Calculated properties

amorphous-phase InGaZnO4, In atom (with a share of the trapped electrons; neighbours O at 2.19 and 2.36 Å; nearest metal Zn at 3.13 Å; 3.46 Å from the defect) at interstitial H (charge -1; as a hydroxyl; nearest metals Zn at 2.4 Å, Ga at 2.7 Å, In at 2.8 Å, In at 2.9 Å and Zn at 3.3 Å) by HSE06 ΔSCF on r2SCAN geometries (remark: not checked against measurements; a learned potential made the glass; metals trap two of the electrons, and in HSE06 such forms are almost never as stable as charge +1; includes a lasting rearrangement of the glass; without the cell's charged background, about 0.2 eV higher per unit of positive charge) → In 3d core-level binding energy shift relative to the In average in the defect-free film -0.34 eV
amorphous-phase In2O3, In atom (neighbours O at 2.10, 2.25, 2.25, 2.26, 2.27 and 2.28 Å; nearest metal In at 3.19 Å), defect-free, quenched sample 3 by HSE06 ΔSCF on r2SCAN geometries (remark: not checked against measurements; a learned potential made the glass) → In 3d core-level binding energy shift relative to the In average in the defect-free film 0.16 eV